At the HISS level, interstitial H in amorphous InGaZnO₄ (cooling rate of 270 × 10¹² K/s) (168-atom supercell, sample 8, EF at the CBM, referenced to ½H₂) (remark: a learned potential made the glass; the activation energy is too high, to judge by measurements) shows a formation plus migration energy for long-range diffusion, from the lowest-energy site, charge state +1 of 0.36 eV.